First-principles data

formula	system	theory	remark	result
aqueous conversion of [TiO(HPO4)(H2O)4] (distorted octahedral, singlet, ligand bound by 1 phosphoryl O, protonated at phosphoryl O) to [Ti(H2PO4)(OH)3(H2O)2] (octahedral, singlet, ligand bound by 1 phosphoryl O, protonated at phosphoryl O ×2)	balanced by liquid water; ligand, in any protonation state: phosphate	PBE0-D3(BJ)/SMD//B3LYP-D4 with no outer waters	not checked against measurements	standard Gibbs energy change at 25 °C -6.4 kJ/mol
dissociative ionization of gaseous SiF(OH)2 into Si(OH)2 + F⁺ + 2 e⁻ by electron impact	-	r2SCAN-D4//ωB97X-D3(BJ)	not checked against measurements	thermochemical threshold energy at 0 K 22.34 eV
reaction CoCp(CO)2* → Co(cyclo[CCHCHCHCH])(CO)2* + H* on Si-terminated CoSi2(111) precovered with 1.3 Co(Cp) per nm²	slab area 1.49 × 10⁻¹⁴ cm² per cell	rev-vdW-DF2	-	C-H distance in the transition state (breaking bond) 1.72 Å; magnitude of the transition state's imaginary frequency (rigid slab) 793 cm-1; net Bader charge on the adsorbate in the transition state -2.38 e; zero-point correction to the forward barrier -0.23 eV
reaction B2* → 2 B* on Si-terminated MnP-type RhSi(011) (axes b < a < c)	-	harmonic transition-state theory on optB88-vdW//rev-vdW-DF2	the same calculation in rev-vdW-DF2 missed its lab check on barriers; the saddle has no imaginary mode on a rigid slab	log10 of the forward rate constant in s⁻¹ (200 °C) -0.7; log10 of the forward rate constant in s⁻¹ (300 °C) 1.7; log10 of the forward rate constant in s⁻¹ (400 °C) 3.4; log10 of the backward rate constant in s⁻¹ (300 °C, per site at unit coverages) 9.2
clean Rh(111)	Cl atom (bonded to Si) of intact adsorbed SiCl2, surface coverage 1.01 nm⁻²	PBEsol ΔSCF on r2SCAN+rVV10 geometries	its lab check passed, but had no case like this; at best metastable, as a reacted form is lower	core-level Cl 2p3/2 binding energy (from the Fermi level, calibrated to one measured line) 198.80 eV
elementary step CH3CH2CH2CH3* + * → CH3CH2CH2CH2* + H* on C54-TiSi2(111) with Si termination	-	harmonic transition-state theory on rev-vdW-DF2	this method missed its lab check on barriers	log10 of the forward rate constant in s⁻¹ (200 °C) -2.6; log10 of the forward rate constant in s⁻¹ (300 °C) -0.2; log10 of the forward rate constant in s⁻¹ (400 °C) 1.5; log10 of the backward rate constant in s⁻¹ (300 °C, per site at unit coverages) 1.8; log10 of the reaction probability per collision from the gas (300 °C) -12.6
amorphous 1:1:2 indium-gallium-zinc oxide	O atom (bonded to 1 In, 1 Ga and 1 Zn; to 2 In and 1 Ga without the defect; 2.94 Å from the defect) at an O vacancy holding one H (charge -1; as H on metal; the missing O was bonded to 3 In and 1 Zn; nearest metals Zn at 1.9 Å, In at 2.2 Å, In at 2.6 Å, In at 3.1 Å and Zn at 3.7 Å)	r²SCAN	such values missed their lab check; a learned potential made the glass; metals trap two of the electrons, and in HSE06 such forms are almost never as stable as charge +1; includes a lasting rearrangement of the glass	quadrupole coupling C_Q of ¹⁷O 4.61 MHz; field-gradient asymmetry η 0.41
HCl/Si(100) at a coverage of 0.8 HCl per nm² (starting from the clean p(2×2) buckled-dimer surface)	recoil ejection of Cl from the surface, outermost Cl atom with 1 Cl-Si bond to the surface, recoil along the outward surface normal, 1.18 nm² cell, 0 K	r²SCAN	this method missed its lab check on differences between elements' cohesive energies	frozen-atom removal energy (to take neutral Cl far away with every atom frozen) 4.11 eV
clean amorphous InGaZnO4	surface Zn atom (bonded to 3 O, and to Cl of the adsorbate; 0.8 Å below the adsorbate-free surface's top heavy atom; one of 2 alike) beside reacted Cl2 (split into Cl (on Zn) and Cl (on O and Zn)), surface coverage 0.86 nm⁻²	r2SCAN on r2SCAN+rVV10 geometries	one small patch, and a learned potential made the glass; other products may be lower	Bader charge of Zn (ground state) 1.29 e; Bader charge of Zn (with the core hole, counting its charge) 1.88 e; range of the initial-state Zn 2p3/2 shifts over the like atoms (highest less lowest) 0.16 eV
5L WS2 (AbA BcB AbA CaC AcA)	site letters run upward through the stack, cations lowercase and anions uppercase	rev-vdW-DF2	not checked against measurements	spacing between the facing atomic planes of layers 1 and 2 (from the bottom) 3.051 Å; spacing between the facing atomic planes of layers 2 and 3 (from the bottom) 3.050 Å; spacing between the facing atomic planes of layers 3 and 4 (from the bottom) 3.050 Å; spacing between the facing atomic planes of layers 4 and 5 (from the bottom) 3.056 Å
H_i point defect near the interface of a-Al2O3 on a-InGaZn4O7	d = 1.7 Å from interface 2 into a-InGaZn4O7, bonding: 1 O (q = +1), 2 Zn (q = -1), EF = VBM of a-InGaZn4O7, reference: molecular H2	HSE06	one site in one model; not checked against measurements	formation energy (charge 0) 2.46 eV; formation energy (charge -1) 3.94 eV
heavily doped GaAs (F-43m) with 1.56% substitution of Ga by Cd ([Cd] = 3.4×10²⁰ cm⁻³)	neutral dopants arranged periodically, fixed undoped r2SCAN cell, without spin-orbit interaction	LAK on r2SCAN geometries	not checked against measurements	shift of the valence band edge on doping (aligned at the host's cores) 0.082 eV; spectral weight kept by the valence band edge 90 %; share of the valence band edge on Cd 2.7 %; shift of the conduction band edge on doping (aligned at the host's cores) 0.026 eV; spectral weight kept by the conduction band edge 97 %; share of the conduction band edge on Cd 0.1 %